First-principles data

transition-state theory on PBE0-D3(BJ) run on the gas-phase reaction AlHMe2 → AlMe + CH4 (remark: not checked against measurements) finished: log10 of the high-pressure-limit rate constant in s⁻¹ at 200 °C = -19.4, log10 of the high-pressure-limit rate constant in s⁻¹ at 300 °C = -13.7, log10 of the high-pressure-limit rate constant in s⁻¹ at 400 °C = -9.6
r2SCAN run on am-InGaZnO4, O atom (bonded to 1 Ga and 2 Zn; 2.76 Å from the defect) at interstitial H (charge +1; as a hydroxyl; nearest metals In at 2.6 Å, In at 2.7 Å, Ga at 3.0 Å, Ga at 3.0 Å and Zn at 3.4 Å) (remark: not checked against measurements; a learned potential made the glass; without the cell's charged background, about 0.2 eV higher per unit of positive charge; with the core hole its sign may differ) finished: ΔEB(O 1s, initial state) with respect to the pristine-film O average = -0.21 eV, initial-state O 1s core-level binding energy shift relative to the same atom in the defect-free structure = 0.12 eV
LAK on r²SCAN geometries run on indium gallium oxide (amorphous, 1 In per 1 Ga), H atom (neighbours Ga at 1.66 Å (which has 3 O), In at 2.26 Å (5 O); nearest O at 2.65 and 2.79 Å) at an O vacancy holding two H (charge +2; as one H on metal and a hydroxyl; the missing O was bonded to 2 In and 1 Ga; nearest metals Ga at 1.9 Å, In at 2.3 Å, In at 2.3 Å, Ga at 3.6 Å and In at 3.7 Å) (remark: such values missed their lab check, which had only other elements; a learned potential made the glass) finished: ²H NMR quadrupolar coupling parameter C_Q = 0.062 MHz, asymmetry ηQ of the quadrupole coupling tensor = 0.23
rev-vdW-DF2 run on Co(CO)(NO)* on Co/Si-terminated CoSi(100) (remark: this method missed its lab check) finished: formation energy w.r.t. Co(s) + CH4(g) + H2O(g) + NH3(g) + H2(g) = 2.80 eV
r²SCAN+rVV10 run on a-HfO2 with a surface OH coverage of 6.7 per nm², dimethylbis(methylcyclopentadienyl)hafnium adsorbed on a full inhibitor layer of butanethiol (bound by BuSH + OH* → C4H9S* + H2O; 3.3 per nm²), slab cell with a surface area of 1.19 nm² (remark: one patch of a glass that a learned potential made) finished: shortest distance from the molecule's H to an inhibitor's S = 2.94 Å, Δz of the precursor's Hf from the undisturbed layer's top heavy atom, positive above it = 1.5 Å, total Bader charge of the adsorbed molecule = 0.01 e
PBEsol run on cubic yttrium sesquioxide, complex formed by the yttrium vacancy and silicon replacing yttrium, in the lowest-energy configuration along its migration path (remark: a rival form or path lies close; not checked against measurements) finished: relaxation volume (charge state -2, electron reservoir at the VBM) = 1.9 Å³, Ω_rel for q = -2 with EF at the conduction-band minimum = -6.3 Å³
B3LYP-D4/C-PCM run on first reaction intermediate formed when the OH⁻ ion cleaves the Si-Ge bond of SiH(SiH3)2-GeH3 (a model cluster for SiGe) in aqueous solution, 3 further explicit waters, etchant at 1 mol/L, associative path; at this point: adduct finished: length of the Si–Ge bond to the leaving group = 2.900 Å, internuclear separation R(Si–O) of the new bond = 1.778 Å, angle subtended at the central atom by the added group and the leaving group = 172 deg
harmonic transition-state theory on optB88-vdW//rev-vdW-DF2 run on dissociation of adsorbed NHNH into 2 adsorbed NH on Ru(0001) (remark: the same calculation in rev-vdW-DF2 missed its lab check on barriers) finished: log10 kf(200 °C) in s⁻¹ = 6.9, log10 kf(300 °C) in s⁻¹ = 8.0, log10 kf(400 °C) in s⁻¹ = 8.8, log10(k_rev/s⁻¹) at 300 °C, per site at unit coverages = -12.2, log10 of the probability of reaction per surface impingement from the gas at 300 °C = 0.0
rev-vdW-DF2 run on (CH3)3CNH2* → (CH3)3CNH* + H* on Mo(111) (remark: not checked against measurements) finished: reaction energy with each species adsorbed separately = -0.78 eV
RPBE//r²SCAN+rVV10 run on H-covered Ge(110) with one adatom bound to each topmost Ge, etch step (*Ge)(*GeH)2GeF + HF(g) + H2O(g) → (*Ge)(*GeH)GeF2 + *GeH2 + H2O(g) (HF breaking the Ge-Ge chain bond, with H2O as the proton's relay), 1.36 nm² slab model (remark: r2SCAN+rVV10 missed its lab check on barriers) finished: E_act (adsorbed reactants → TS) = 2.55 eV, transition state energy ETS referenced to the free reactants = 2.05 eV, Ea,rev (from adsorbed products) = 1.07 eV
HSE06 run on hexagonal La2O3 (space group P-3m1), As on La's site, with the pure elements as reservoirs (remark: a hybrid suits this metal reservoir poorly; not checked against measurements) finished: formation energy ΔEf with the Fermi level at the center of the bandgap = 6.13 eV, most stable charge state with the Fermi level at midgap = 0.00 e, formation energy E_f of the defect with charge +2 for a Fermi level at the top of the valence band = 1.29 eV, formation energy E_f of the defect with charge 0 for a Fermi level at the top of the valence band = 6.13 eV
PBE0-D3(BJ)/SMD//B3LYP-D4 run on Si-O bond cleavage in SiF3-OB(OH)2 (a borosilicate glass cluster model) by F⁻ in aqueous solution, 3 additional explicit water molecules, 1 M etchant, associative mechanism (remark: this method missed its lab check; no saddle was found, so a constrained structure stands in for it) finished: G_rel of the 1st TS (forming Si–F bond, 25 °C, zero at separated reactants) = 20.6 kJ/mol
r²SCAN+rVV10 run on La-doped monoclinic HfO2 (P21/c) with La on 6.25% of cation sites and charge-compensating vacancies on 1.56% of O sites, in-plane lattice fixed to the polar phase's (001) plane at +2% biaxial strain, most stable orientation of this phase, one Hf30La2O63 special quasirandom structure finished: crystal volume per cation-sublattice site = 35.06 Å³, mean in-plane stress (tensile positive) = -0.5 GPa
HSE06 run on Ba2Bi (space group I4/mmm), r2SCAN structure (remark: without dispersion, so weakly bound layers or chains may lie too far apart) finished: average carrier speed at the Fermi level = 4.06 ×10⁵ m/s
r2SCAN run on amorphous phase of In-Ga-Zn-O with 1:1:2 cation stoichiometry, Zn atom (neighbours O at 1.91, 1.94, 1.97 and 2.05 Å; nearest metal Zn at 3.20 Å; 2.34 Å from the defect) at interstitial H (charge 0; as H on metal; nearest metals Zn at 1.7 Å, Ga at 2.0 Å, Zn at 2.3 Å, Ga at 2.5 Å and Ga at 3.4 Å) (remark: a learned potential made the glass; the structure isn't a minimum in HSE06; the isotropic part lacks core polarization; this form is never the stable one in HSE06) finished: isotropic HFCC of ⁶⁷Zn = -11.0 MHz, ⁶⁷Zn hyperfine principal value (smallest in magnitude) = -10.5 MHz, zinc-67 principal hyperfine parameter A of intermediate magnitude = -10.7 MHz, largest-magnitude principal component of the zinc-67 hyperfine interaction = -11.8 MHz
ωB97X-D3(BJ) run on gaseous ReO2F2⁻, singlet, anion of: difluorodioxorhenium finished: zero-point energy = 0.271 eV, lowest harmonic vibrational frequency = 101 cm-1, largest harmonic wavenumber = 1047 cm-1